InAs (F-43m) with Hg on 3.12% of the In sites (5.6×10²⁰ cm⁻³), periodic array of neutral dopants, at the undoped r2SCAN+rVV10 lattice, no spin-orbit coupling | r²SCAN (remark: the same calculation in HSE06 missed its lab check) | absorption-edge blueshift: 0.320 eV | m*$_h$,opt: 0.472 mₑ | Drude plasma frequency: 1.27 eV
wz-CdS (P6_3mc) with 1.39% Ga substitution on the Cd sublattice, 2.8×10²⁰ cm⁻³, non-SOC calculation, ordered array of charge-neutral dopants, undoped r2SCAN+rVV10 cell parameters | LAK on r²SCAN geometries (remark: the same calculation in HSE06 missed its lab check) | increase in the optical gap ΔE$_g$,opt (undoped host, rigid bands, equal electron density): 0.715 eV | optical effective mass of the undoped host in the rigid-band approximation at the same electron concentration: 0.317 mₑ | unscreened Drude plasma frequency of the pure host with equivalent rigid-band electron doping: 1.10 eV
As-substituted ZnO (P63mc, Zn-site dopant fraction 6.25%, dopant concentration 2.6×10²¹ cm⁻³), q = 0 dopants in a periodic supercell, undoped-host r2SCAN lattice parameters, site symmetry C$_s$, scalar-relativistic | LAK on r²SCAN geometries (remark: the same calculation in HSE06 missed its lab check) | increase in the optical gap ΔE$_g$,opt (undoped host, rigid bands, equal electron density): 1.965 eV | optical effective mass of the undoped host in the rigid-band approximation at the same electron concentration: 0.579 mₑ | unscreened Drude plasma frequency of the pure host with equivalent rigid-band electron doping: 2.51 eV
CdTe (F-43m) with P on 3.12% of the Te sites (4.5×10²⁰ cm⁻³), periodic array of neutral dopants, at the undoped r2SCAN+rVV10 lattice, no spin-orbit coupling | HSE06 on r²SCAN geometries (remark: this method missed its lab check) | Burstein–Moss shift of the undoped host at the same hole concentration in the rigid-band approximation: 0.262 eV | optical effective mass of the undoped host at the same hole concentration in the rigid-band approximation: 0.593 mₑ | unscreened free-carrier plasma energy from rigid emptying of the undoped host's valence bands to the same hole concentration: 1.02 eV